Simulation summary

Ca2NpVO6 (P21/c) by r2SCAN -> hole mass (along a) 1.4 m_e, hole mass (along b) 2.9 m_e